[GGA-PBE] CrFeAs2 [P-3m1], +1.5% biaxial (0001) strain at constant perpendicular cell length: magnetic moment = 0.62 μB/atom
[GGA-PBEsol] InGaAlP3 [P3m1]: volume per atom = 21.9 Å^3/atom
[DFT-LDA] BaSe [Fm-3m], using the BaS cell parameters: mean high-frequency relative permittivity = 6.247, orientationally averaged refractive index in the long-wavelength limit = 2.499, birefringence (n_e − n_o) = 0.000 [experiment: unstrained BaSe (cubic, Fm-3m): refractive index 2.268 (at 589 nm, 298 K); unstrained BaSe (rock-salt, Fm-3m): electronic permittivity 4.97]
[rigid-ion Morse (force field)] cubic perovskite BaZrO3, -1.6% [110] uniaxial strain: E_strained − E_unstrained = 2.867 meV per atom, uniaxial stress (tension positive) = -3.892 GPa
[PET-MAD-S 1.6 (machine-learned potential)] InGa3N2Sb2 [R3m]: Hill shear modulus = 22.40 GPa, E_VRH = 60.87 GPa, elastic stiffness c11 = 88.95 GPa, elastic stiffness c12 = 58.84 GPa, elastic stiffness c13 = 53.54 GPa, elastic stiffness c33 = 148.7 GPa
[MACE-MPA-0 (machine-learned potential)] VPt2Si3 [Pmc2_1]: formation energy per atom = -0.58 eV atom⁻¹
[GGA-PBE] Ba2ZrTiO6 [P4/mmm] (remark: doubtful): hole effective mass (harmonic mean over directions) = 1.271 m_e
[GGA-PBE] TaNb5N6 [Cm]: formation energy per atom = -1.13 eV atom⁻¹
[r²SCAN] InSc3O6 [Pm]: ρ_calc = 4.548 g cm⁻³, average nearest-neighbour interatomic distance = 2.063 Å, length of lattice vector a = 5.967 Å, unit cell dimension b = 3.448 Å, lattice parameter c = 6.451 Å, lattice angle β of the conventional cell = 108.0 degrees
[PBE+D3(BJ)] InTeCl [P6_3mc]: CBM effective mass = 0.44 m_e
[TPSS] ThReB4 [Cmmm], +2% biaxial strain in the (001) plane, other dimensions held: mean density of states in a window of roughly ±0.4 eV centred on E_F = 0.275 states/eV per atom
[GGA-PBE] 6H-SiC, biaxial ε_∥ = +1%, (10-10) plane: lattice parameter c = 15.33 Å, ρ_calc = 3.122 g cm⁻³, average nearest-neighbour interatomic distance = 1.898 Å, shortest C–neighbor distance in the first coordination shell = 1.897 Å, longest C–X distance (X = first-shell neighbor) = 1.919 Å, strain perpendicular to the (10-10) plane = -0.314 % [experiment: unstrained SiC (hexagonal, P63mc): a = 3.073, c = 15.118 Å; unstrained SiC (α (6H), P63mc): density 3.2 g/cm³]
[GGA-PBEsol] Sr2CoTeO6 [I4/m]: volume per atom = 12.4 Å^3/atom
[PET-OMat-S (machine-learned potential)] Mn2CoPdNi12 [I4/mmm]: volume per atom = 11.4 Å^3/atom
[optB86b-vdW] zinc-blende InSb [F-43m]: empirically estimated Vickers hardness = 2.828 GPa, longitudinal wave velocity of the polycrystalline aggregate = 3.421 km/s, transverse acoustic velocity v_T in polycrystalline form = 1.841 km/s, Debye temperature derived from elastic moduli = 186.1 K [experiment: microindentation hardness 225 kgf/mm² (zinc blende, 20 g load, PMT-3 microhardness tester), longitudinal speed of sound 3.66 km/s (298 K), transverse speed of sound 1.91 km/s (293 K), Debye temperature 200 K (zincblende, 0 K)]
[GLLB-SC] ZnY2Se4 [I-42m]: hole effective mass (harmonic mean over directions) = 0.965 m_e
[PBE0@PBE] InAlO3 [R3c]: theoretical energy band gap = 4.53 eV
[GGA-PBEsol] K2HI [P4/mmm], at 1 GPa: CBM effective mass = 0.48 m_e
[GGA-PBE] NaCl-type CeTe, biaxial ε_∥ = +1.5%, (001) plane: mean density of states in a window of roughly ±0.2 eV centred on E_F = 4.080 states/eV per atom, mean magnitude of the group velocity on the Fermi surface = 0.916 10⁵ m/s, near-E_F spin polarization = 78.63 %, highest spin moment of any atom = 0.838 Bohr magnetons [experiment: unstrained CeTe (NaCl structure, Fm-3m): ordered moment 0.2 μB (for Ce)]
[GGA-PBEsol] CdAl2Se2Te2 [C2], biaxial ε_∥ = +3%, (001) plane: CBM effective mass = 0.17 m_e
[r²SCAN] VOCl, free-standing 2D crystal, isotropic in-plane strain of +2%: EA = 5.62 eV
[GGA-PBEsol] MnAl [Pm-3m], +4.5% [110]/[001] shear strain: magnetic moment = 0.93 μB/atom
[optB88-vdW] ScAlN2 [P3m1]: volume per atom = 12.5 Å^3/atom
[GGA-PBEsol] K4CdAs2 [R-3m]: lowest zone-center optical phonon frequency (negative if imaginary) = 37.29 1/cm